Computed values

crystal; symmetry; method; result
Ca2SnVO6; P21/c; r2SCAN+U; "dE_g/dP -6.3 meV/GPa; theoretical dE_g/d ln V 1.12 eV; theoretical derivative of the smallest direct gap with respect to ln V 1.01 eV; log-log slope of magnetic moment versus volume 0.42; inverse volume compressibility 176 GPa"
Mg₂NbNi₃Sb₃; Cc; DFT (r2SCAN); stiffness coefficient c46 0.0 GPa